Computed values

r²SCAN gives Va$_{Ga}^{0}$ (site 3 of 3) in Ga$_{3}$Al$_{3}$N$_{5}$P (Cm, #8) (supercell size: 36 atoms) an average outward breathing displacement of the defect's nearest neighbours of 0.312 Å and a greatest distance moved by any host atom of 0.318 Å. HSE06 gives In$_{Ga}^{0}$ in MgInGaTe$_{4}$ (magnesium indium gallium telluride) (I$\bar{4}$, #82) (supercell size: 35 atoms) an average outward breathing displacement of the defect's nearest neighbours of 0.155 Å and a greatest distance moved by any host atom of 0.155 Å. r²SCAN gives a neutral Al vacancy (next to 8 Al, 3 Nb and 1 W) in TiNb2WAl12 (Cmm2) (48-atom cell) an average outward breathing displacement of the defect's nearest neighbours of -0.024 Å and a greatest distance moved by any host atom of 0.082 Å. r²SCAN gives Va$_{Ni}^{0}$ (site 1 of 3) in CoPtNi$_{3}$Al$_{3}$ intermetallic (Pm, #6) (supercell size: 24 atoms) an average outward breathing displacement of the defect's nearest neighbours of -0.027 Å and a greatest distance moved by any host atom of 0.192 Å. r²SCAN gives Va$_{La}^{0}$ in LaCuOTe (P4/nmm, #129) (supercell size: 32 atoms) an average outward breathing displacement of the defect's nearest neighbours of 0.266 Å and a greatest distance moved by any host atom of 0.266 Å. r²SCAN gives Va$_{O}^{0}$ (2-fold site) in BaTa$_{2}$O$_{6}$ (barium tantalum oxide) (P4/mmm, #123) (supercell size: 36 atoms) an average outward breathing displacement of the defect's nearest neighbours of 0.082 Å and a greatest distance moved by any host atom of 0.082 Å. r²SCAN predicts that Va$_{Ca}^{0}$ in CaIr$_{2}$Zn$_{4}$ intermetallic (I4/mmm, #139) (supercell size: 28 atoms) has an average outward breathing displacement of the defect's nearest neighbours of -0.481 Å and a greatest distance moved by any host atom of 0.481 Å. r²SCAN gives Va$_{Ga}^{0}$ in YPt$_{9}$Ga$_{2}$ intermetallic (P4/mmm, #123) (supercell size: 24 atoms) an average outward breathing displacement of the defect's nearest neighbours of -0.027 Å and a greatest distance moved by any host atom of 0.101 Å. r²SCAN predicts that Va$_{Cu}^{0}$ in Mg$_{3}$Y$_{2}$Cu intermetallic (R$\bar{3}$m, #166) (supercell size: 24 atoms) has an average outward breathing displacement of the defect's nearest neighbours of -0.005 Å and a greatest distance moved by any host atom of 0.132 Å. r²SCAN predicts that a neutral silicon-on-tellurium antisite (site 1 of 2) in monoclinic Y4SiSbTe2 (P2/m) (periodic cell with 32 atoms) has an average outward breathing displacement of the defect's nearest neighbours of -0.180 Å and a greatest distance moved by any host atom of 0.198 Å. r²SCAN gives Va$_{N}^{0}$ (site 3 of 4) in V$_{2}$W$_{3}$CN$_{4}$ (P3m1, #156) (supercell size: 40 atoms) an average outward breathing displacement of the defect's nearest neighbours of -0.034 Å and a greatest distance moved by any host atom of 0.037 Å. r²SCAN predicts that a neutral Cd-on-K antisite (site 2 of 3) in RbK3Cd2Sn2 (Pm) (32-atom cell) has an average outward breathing displacement of the defect's nearest neighbours of -0.119 Å and a greatest distance moved by any host atom of 0.544 Å.